DFT results

V4SiSnC2 (space group P-6m2), on the lattice of V4GaSnC2 by DFT (r2SCAN) (remark: without LO-TO splitting) → highest-frequency Γ mode without LO–TO splitting 646 cm-1
rhombohedral Mg2Pb3S3Se2 (space group #166) by DFT-PBEsol (remark: without LO-TO splitting) → highest-frequency Γ mode without LO–TO splitting 293 cm-1
hexagonal Cu4PdSr (space group #187) by DFT (r2SCAN) (remark: without LO-TO splitting) → highest-frequency Γ mode without LO–TO splitting 240 cm-1
tetragonal Al2WZn (space group #119) by HISS (remark: without LO-TO splitting) → highest-frequency Γ mode without LO–TO splitting 369 cm-1
YCu2GeAs (space group I4mm), on the lattice of YRu2GeAs by DFT (r2SCAN) (remark: without LO-TO splitting) → highest-frequency Γ mode without LO–TO splitting 256 cm-1
tetragonal CN3NbTi3 (space group #123) by SevenNet-l3i5 (machine-learned potential) (remark: without LO-TO splitting) → highest-frequency Γ mode without LO–TO splitting 594 cm-1
rhombohedral H6LaRh (space group #166) by SG4 (remark: without LO-TO splitting) → highest-frequency Γ mode without LO–TO splitting 1939 cm-1
orthorhombic SSe2Sn4Te (space group #65) by DFT (r2SCAN) (remark: without LO-TO splitting) → highest-frequency Γ mode without LO–TO splitting 157 cm-1